monoclinic CuNbO$_3$ in C2/m, (110) slab / the study of adsorption in HSE06+D4 (starting from r2SCAN's structures) / adsorption energy of H by HSE06+D4: 0.31 eV
rhombohedral HgGaSbTe in R3m, interstitial Cl / a hydrogen-like model (on r2SCAN+rVV10's band mass) (remark: a hydrogen-like estimate) / defect's donor level by HSE06, below the conduction-band bottom: 0.00 eV / defect's deepest level by HSE06, from the nearer band edge: 0.00 eV
tetragonal NbOBr$_2$Cl in P-42$_1$m / r2SCAN+rVV10 / magnetic moment: 0.0 μB/atom
hexagonal Sc$_4$InN$_3$ in P6$_3$/mmc / HSE06 / volume: 14 Å³/atom
monoclinic Mo$_2$CuP in C2/m / r2SCAN / shear modulus: 82 GPa / Young's modulus: 221 GPa
orthorhombic Hg$_2$CdTe$_2$S in Cmc2$_1$ / r2SCAN+rVV10 / shear modulus: 14 GPa / Young's modulus: 37 GPa
tetragonal Cd$_2$SnSiP$_4$ in I-4, Fe substitutional on Si / the study of a defect (r2SCAN, against HSE06's band edges) / defect's formation energy in mid-gap, under the growth that favours it: 1.60 eV / defect's formation energy in mid-gap on its cheapest site, under the growth that favours it: 1.60 eV
MgGaVO4 in P4122, tetragonal / r2SCAN+U / computed least direct gap: 1.55 eV
NbMn$_2$ Laves phase / r2SCAN / density: 7.62 g/cm³ / energy above competing phases: -27 meV/atom / cohesive energy: 4.34 eV/atom / states at Fermi level: 0.78 per eV per atom
tetragonal MgGa$_2$SnAs$_4$ in I-42m, (001) slab / r2SCAN+rVV10 / surface energy: 0.9 J/m2
tetragonal La$_2$SbN in P4/nmm / HSE06 / computed least direct gap: 0.13 eV
triclinic Ba$_{15}$SrMn$_8$I$_{48}$ in P1 / r2SCAN+U+rVV10 / formation energy: -1.7 eV/atom
Zr4CuO2 in P63/mmc / r2SCAN / volume: 16 Å³/atom
Y3Ge2 in P4/mbm / r2SCAN / formation energy: -0.9 eV/atom
CaTe in P63/mmc / r2SCAN+rVV10 / bulk modulus: 42 GPa [measured: CaTe (NaCl type, Fm-3m): bulk modulus 42 GPa (mean cation polyhedral modulus, equals crystal's by symmetry)]
A15 Nb$_3$Si in Pm-3n, partner: sapphire(0001) / r2SCAN / work of adhesion to sapphire(0001) by r2SCAN: 1.86 J/m² / wetting ratio with sapphire(0001) by r2SCAN: 0.41
cubic Sc$_2$Rh$_6$B in Fm-3m / r2SCAN+rVV10 / shear modulus: 104 GPa / Young's modulus: 270 GPa
monoclinic Co$_3$Sn$_4$ in C2/m / r2SCAN / largest atomic moment: 1.56 μB / magnetisation: 0.00 T / size of the spin polarisation at Fermi level: 0.00 % / lead of parallel spins over the best other order: -17 meV per magnetic atom
sulvanite Cu$_3$NbSe$_4$ / r2SCAN / shear modulus: 25 GPa / Young's modulus: 61 GPa
Na2MoO4 in Fddd, (010) surface / r2SCAN / surface energy: 0.2 J/m2
Zr6Nb6C11 in C2/m, (33-1) surface / r2SCAN / surface energy: 1.8 J/m2
cubic Cr$_3$RhN in Pm-3m, (110) slab / r2SCAN / work function: 3.8 eV
triclinic Pb$_2$HgO$_2$(SO$_4$) in P-1, (102) slab / r2SCAN / surface energy: 0.3 J/m2
orthorhombic BaLaAlO$_4$ in P2$_1$2$_1$2$_1$ / r2SCAN+rVV10 / formation energy: -3.5 eV/atom